Calculated properties

Q: What does r2SCAN+rVV10, harmonic give for OsTeSe (P213) (element: Te)?
A: The 1D u_rms(Te) at 298 K (r2SCAN+rVV10) is 0.054 Å.